Calculated properties

compound & symmetry & theory & formation energy per atom [eV/atom] \\
\hline
Cu$_3$MnO$_4$ & Cmmm & DFT-PBEsol & -0.8 \\
PtPd$_2$Al & Fmmm & PET-MAD-S 1.6 (machine-learned potential) & -0.7 \\